Simulation summary

Crystal	Case	Method	Remark	Result
zero-bias junction of w-Zn0.67Mg0.33O(0001) with Zr-terminated ZrN(111) on both sides	8 cation planes thick, ordered alloy with zigzag chains of the rarer cation, rock-salt ZrN strained to fit the film, single domain, at the interface that the polarization points toward	r²SCAN+rVV10	not checked against measurements; an interface reacted	O(film)–Zr(electrode) contacts per unit interface area 33.0 per nm²; minimum O(film)–Zr(electrode) interatomic distance d_min 2.18 Å; average O–Zr contact length (O in the film, Zr in the electrode) 2.20 Å; Zn(film)–Zr(electrode) contacts per unit interface area 7.3 per nm²; minimum Zn(film)–Zr(electrode) interatomic distance d_min 3.55 Å; average Zn–Zr contact length (Zn in the film, Zr in the electrode) 3.55 Å
a shorted capacitor of polar (Pca21) HfO2 (001) between Zr(0001) electrodes	8 cation planes thick, hcp Zr strained to fit the film, abrupt single-domain model, polarization counted from cubic fluorite, at the interface that the polarization points toward	r²SCAN+rVV10	not checked against measurements; the electrode is strained by up to 7.1%; an electrode reconstructed	O(film)–Zr(electrode) contacts per unit interface area 20.4 per nm²; minimum O(film)–Zr(electrode) interatomic distance d_min 2.18 Å; average O–Zr contact length (O in the film, Zr in the electrode) 2.29 Å; Hf(film)–Zr(electrode) contacts per unit interface area 31.8 per nm²; minimum Hf(film)–Zr(electrode) interatomic distance d_min 2.89 Å; average Hf–Zr contact length (Hf in the film, Zr in the electrode) 3.39 Å